DFT results

Within r2SCAN+rVV10, the band of the rock of SiH3 bonded to Ge (2 modes per cell) at the reacting site after the step SiH4(g) → SiH3* + H* (at neighbouring atoms of two dimers in one row (bare Si and bare Ge)) on pristine Si(001)(2×1) (computational cell 2.4 nm² in area) (remark: the product may have lower forms) is found to have a harmonic wavenumber of the band's lowest mode of 508 cm-1 and a harmonic wavenumber of the band's highest mode of 514 cm-1.